DFT results

AlH3(N(CH3)3) adsorbed on Al/Co-terminated CoAl(110) precovered with 17.6 Co per nm², surface cell area 0.91 nm² by rev-vdW-DF2 (remark: an adsorbed state may be short-lived; it may split as it lands) -> net Bader charge of the adsorbate 0.40 e, ΔΦ (after minus before adsorption) -1.78 eV, highest harmonic wavenumber of the adsorbate 3044 1/cm
CHCCO* on Rh(100) by rev-vdW-DF2 -> net Bader charge of the adsorbate -0.41 e, ΔΦ upon adsorption (1 adsorbate per 1.16 nm²) 0.09 eV, highest harmonic wavenumber of the adsorbate 2985 1/cm
SiH₂Cl adsorbed on Br-precovered (6.5 nm⁻²) Si-terminated NbSi₂(10-12), surface cell area 1.53 nm² by rev-vdW-DF2 (remark: the surface itself rearranges) -> net Bader charge of the adsorbate -0.42 e, ΔΦ (after minus before adsorption) 0.23 eV, highest harmonic wavenumber of the adsorbate 1997 1/cm
Al(CH₃)₃ adsorbate on Al/Sc-terminated Al₃Sc(111) with a preadsorbed Me-amd density of 2.5 nm⁻², 2.03 nm² cell, Me-amd: N,N'-dimethylacetamidinate by rev-vdW-DF2 (remark: the layer rearranges into a higher form than its reference, and a lower one may exist) -> net Bader charge of the adsorbate -0.30 e, ΔΦ (after minus before adsorption) 0.33 eV, highest harmonic wavenumber of the adsorbate 2992 1/cm